DFT results

formula  system  functional  remark  result
the reaction Ru(Cp)* → Ru(cyclo[CCHCHCHCH])* + H* on Ru(10-15)  -  harmonic transition-state theory on r²SCAN+rVV10//rev-vdW-DF2  the same calculation in rev-vdW-DF2 missed its lab check on barriers; the barrier may be far too high, as the path may not begin at the reactant's lowest pose  log10 k_fwd (s⁻¹) at 200 °C 3.7; log10 k_fwd (s⁻¹) at 300 °C 5.3; log10 k_fwd (s⁻¹) at 400 °C 6.5; log10(k_rev/s⁻¹) at 300 °C, per site at unit coverages 3.9
the reaction Mo((CH3)3CN)2(N(CH3)2)2* → Mo((CH3)3CN)2(CH3NCH2)(N(CH3)2)* + H* on Mo(110) precovered with 3.4 C2H5 per nm²  1.75 nm² cell  harmonic transition-state theory on RPBE//rev-vdW-DF2  the layer rearranges into a higher form than its reference, and a lower one may exist; may be too fast, as any rise to the separated fragments isn't counted; the reactant is unbound in this method, so this means little  log10 k_fwd (s⁻¹) at 200 °C 8.3; log10 k_fwd (s⁻¹) at 300 °C 9.2; log10 k_fwd (s⁻¹) at 400 °C 9.8